First-principles data

Crystal, Space group, Case, Theory, Result
BeCd3Se4, P-43m, -, DFT-HSE06, calculated band gap E_g 2.07 eV
CaRhP, "P-6m2, no. 187", -, DFT-r2SCAN, formation energy -1.08 eV atom⁻¹
Sc2ZnGeN4, I-4, +0.8% biaxial strain in the (110) plane, DFT-PBEsol, atomic volume 12.8 Å³ per atom
W4Se5STe2, P1, -, r²SCAN+D3(BJ), formation energy -0.51 eV atom⁻¹
AuO2F6, "P-1, no. 2", at 3 GPa, r²SCAN+D3(BJ)-ATM, calculated band gap E_g 0.72 eV
Bi12SnO20, "I23, no. 197", -, DFT-HSE06, bulk modulus B 56 GPa
NbZr3C2N2, "Cmmm, no. 65", -, DFT-PBEsol, frequency of the lowest Γ-point optical mode (negative values denote imaginary frequencies) 133.4 cm^-1; e-ph coupling constant 0.584; 300 K electron mean free path 5.750 nm
Pt2CuGa, "P4/mmm, no. 123", -, DFT-PBEsol, atomic volume 13.8 Å³ per atom
WC-type MoC, -, -, MS2, density of electronic states g(E) within roughly 0.2 eV on either side of the Fermi level 0.199 states/eV per atom; ⟨v_F⟩ 5.706 10⁵ m/s
ordered YSc0.5Al0.5N2, "R3m, no. 160", -, PET-OMAD-S (machine-learned potential), frequency of the lowest Γ-point optical mode (negative values denote imaginary frequencies) 115.3 cm^-1
Y2Si3Al3, "Pmmm, no. 47", -, LDA (VWN), density of electronic states g(E) within roughly 0.2 eV on either side of the Fermi level 0.418 states/eV per atom
InAlP2, I-42d, -, GFN1-xTB (tight binding), atomic volume 23.7 Å³ per atom